MgTi2O4 [Cmcm]
functional: PET-OMat-S (machine-learned potential)
atomic volume: 10 A^3/atom